Simulation summary

Within r²SCAN+rVV10, the reaction O-Sn(OMe)3* + H2O → O-Sn(OH)(OMe)2* + MeOH (co-reactant's ligand exchange; following O-H* + Sn(OMe)4 → O-Sn(OMe)3* + MeOH; the grafted Sn is bonded to one O and one OH of the surface) on α-cristobalite SiO2(101) surface with 4.9 single silanol groups/nm² (computational cell spanning 1.63 nm^2) (remark: charges from the smooth valence density) is found to have a net charge on the reacting Sn atom from Bader analysis of the transition state of 2.55 e and a net charge on the reacting H atom from Bader analysis of the transition state of 0.63 e.